DFT results

crystal; symmetry; system; theory; remark; result; experimental value
MgCdZn3S5; R3m; -; MACE-MPA-0+D3(BJ) (machine-learned potential); without LO-TO splitting; highest zone-center phonon frequency 379 cm⁻¹; -
TiSn; P-3m1; -; MS2; -; calculated band gap 0.00 eV; -
Zn4SSeTe2; P3m1; -; hybrid DFT (HSE06); -; calculated smallest direct gap 1.469 eV; -
Co3NiSi8; C2/m; ε_[010] = +0.5%, uniaxial; DFT (LDA); -; density of states within about 0.4 eV of the Fermi level 0.285 states/eV per atom; -
CsCrP2Se7; C2; at 2 gigapascals; HSEsol; -; calculated band gap 1.93 eV; -
AgCuIn; P3m1; -; MACE-MPA-0 (machine-learned potential); -; "shear modulus (Hill average) 12.79 GPa; Young's modulus (Hill average) 36.17 GPa; elastic constant C11 78.14 GPa; elastic constant C12 65.73 GPa; elastic constant C13 56.73 GPa; elastic constant C33 126.0 GPa"; -
YScAlInN4; Cm; ε_[001] = -2.4%, uniaxial; rSCAN; -; calculated band gap 1.80 eV; -
Sr2OCl2; Cmmm; at 6 GPa; DFT (PBEsol); doubtful; hole mass (harmonic mean over directions) 1.887 m_e; -
bcc Fe; Im-3m; +4.5% equibiaxial strain in (111), other strain components zero; WC; -; net magnetic moment 2.22 μB per atom; unstrained Fe (Im-3m): saturation moment per atom 2.2 μB (bulk)
TiSiO4; P2; strained +1.5% in shear between [100] and [001]; DFT (PBEsol); -; "mean distance to the nearest neighbour 1.676 Å; shortest distance from O to its first shell of neighbours 1.625 Å; longest distance from O to its first shell of neighbours 1.816 Å"; -
Sb2Te3; -; 2D sheet, both in-plane lattice constants changed by -1.5%; DFT (PBE); -; ionization potential 4.87 eV; -
antifluorite Mg2Sn; Fm-3m; -; MS2; -; bulk modulus 45 GPa; bulk modulus 41 GPa